Calculated properties

crystal; space group; system; functional; result
Fe4Co; P-3m1; -; PBEsol+DMFT; "largest lasting moment of a d shell in the paramagnet 0.459 μB; largest instantaneous moment of a d shell 1.883 μB; mass enhancement of the quasiparticles 1.599"
TiNiCuAl; F-43m; (110) face, 6.2 Å slab; PBEsol+DMFT; "largest lasting moment of a d shell in the paramagnet 0.341 μB; largest instantaneous moment of a d shell 1.684 μB; mass enhancement of the quasiparticles 1.234"
ordered Hf0.75Ti0.25Br2.5I0.5; Cm; -; PBEsol+DMFT; "largest lasting moment of a d shell in the paramagnet 1.764 μB; largest instantaneous moment of a d shell 2.019 μB"
VCo7; Fm-3m; Ta_{V} center, on 1 of 4 sublattice sites; PBEsol+DMFT; "largest lasting moment of a d shell in the paramagnet 0.719 μB; largest instantaneous moment of a d shell 1.882 μB"
HP3-SiS2; -; vanadium atom occupying a Si lattice site, on 1 of 8 sublattice sites; PBEsol+DMFT; "largest lasting moment of a d shell in the paramagnet 1.140 μB; largest instantaneous moment of a d shell 1.855 μB"
Ti3Fe3As2P; P-6; -; PBEsol+DMFT; "largest lasting moment of a d shell in the paramagnet 0.465 μB; largest instantaneous moment of a d shell 1.780 μB; mass enhancement of the quasiparticles 1.473"
kesterite-type Cu2ZnSnSe4; -; Cr_{Cu} center (site 1 of 2), on 1 of 8 sublattice sites; PBEsol+DMFT; "largest lasting moment of a d shell in the paramagnet 4.701 μB; largest instantaneous moment of a d shell 4.734 μB"
ScFe4Ga4Al4; I4/mmm; Tl_{Al} center, Tl doping level: 25%; PBEsol+DMFT; "largest lasting moment of a d shell in the paramagnet 1.031 μB; largest instantaneous moment of a d shell 1.937 μB"
FeCoPdNi; P4mm; (110) surface, 3.6 Å film; PBEsol+DMFT; "largest lasting moment of a d shell in the paramagnet 2.831 μB; largest instantaneous moment of a d shell 2.956 μB"
Co2Ni7; P-31m; -; PBEsol+DMFT; "largest lasting moment of a d shell in the paramagnet 1.138 μB; largest instantaneous moment of a d shell 1.713 μB; mass enhancement of the quasiparticles 2.456"
WCr3; Fm-3m; (110) face, 4.1 Å slab; PBEsol+DMFT; "largest lasting moment of a d shell in the paramagnet 0.319 μB; largest instantaneous moment of a d shell 2.036 μB; mass enhancement of the quasiparticles 1.276"
Fe5Rh; -; (100) slab, thickness: approx. 13 Å; PBEsol+DMFT; "largest lasting moment of a d shell in the paramagnet 2.713 μB; largest instantaneous moment of a d shell 2.889 μB"